Within r2SCAN, the cadmium zinc selenide CdZnSe2 [R3m, rhombohedral] (+1% biaxial strain in the (0001) plane) is found to have a lattice constant a of 4.201 Å, a unit cell dimension c of 20.46 Å, a density ρ of 5.351 g/cm3, a ⟨dNN⟩ of 2.511 Å, a minimum first-shell coordination distance d_min of Se of 2.445 Å and a distance from selenium to the furthest atom in its first coordination sphere of 2.650 Å.

post-perovskite MgGeO3 (-1% biaxial strain in the (010) plane) was studied in r2SCAN, where its lattice constant a equals 2.781 Å, its lattice constant b equals 9.381 Å, its unit cell dimension c equals 6.861 Å, its density ρ equals 5.377 g/cm3, its ⟨dNN⟩ equals 1.921 Å and its minimum first-shell coordination distance d_min of Ge equals 1.886 Å. When unstrained MgGeO3 (ilmenite, R-3) is measured, the density is 4.97 g/cm³.

Within r2SCAN, the zinc telluride ZnTe [P6_3/mmc, hexagonal] is found to have a lattice constant a of 4.061 Å, a unit cell dimension c of 6.635 Å, a density ρ of 6.761 g/cm3, a ⟨dNN⟩ of 2.872 Å and an average nearest-neighbor distance around Zn (CN = 6) of 2.872 Å. Measurements on ZnTe (cubic, F-43m) find a density of 5.636 g/cm³ (single crystal, 298 K).

Within r2SCAN, the magnesium rhodium boride MgRh3B [Amm2, orthorhombic] is found to have a lattice constant a of 2.889 Å, a lattice constant b of 5.602 Å, a unit cell dimension c of 8.165 Å, a density ρ of 8.642 g/cm3 and a ⟨dNN⟩ of 2.091 Å.

In6P4SbAs [Cm, monoclinic] (+1.5% biaxial strain in the (010) plane) was studied in r2SCAN, where its lattice constant a equals 22.55 Å, its lattice constant b equals 4.235 Å, its unit cell dimension c equals 7.522 Å, its density ρ equals 4.949 g/cm3, its ⟨dNN⟩ equals 2.604 Å and its minimum first-shell coordination distance d_min of Sb equals 2.751 Å.

the yttrium tungsten nitride YWN3 [R3c, rhombohedral] was studied in r2SCAN, where its lattice constant a equals 5.544 Å, its unit cell dimension c equals 13.78 Å, its density ρ equals 8.552 g/cm3, its ⟨dNN⟩ equals 1.971 Å, its minimum first-shell coordination distance d_min of W equals 1.875 Å and its distance from tungsten to the furthest atom in its first coordination sphere equals 1.875 Å.

Within r2SCAN, A15 Mo3Ge is found to have a lattice constant a of 4.938 Å, a density ρ of 9.940 g/cm3, a ⟨dNN⟩ of 2.542 Å and an average nearest-neighbor distance around Ge (CN = 12) of 2.761 Å. In experiments on Mo3Ge (Pm-3n), a = 4.93 Å (cubic) and the density is 9.97 g/cm³ (β-W type, X-ray density).

Within r2SCAN, intermetallic TiRuAl2 [F-43m, cubic] is found to have a lattice constant a of 6.117 Å, a density ρ of 5.887 g/cm3, a ⟨dNN⟩ of 2.649 Å, a minimum first-shell coordination distance d_min of Ru of 2.649 Å and a distance from ruthenium to the furthest atom in its first coordination sphere of 2.649 Å.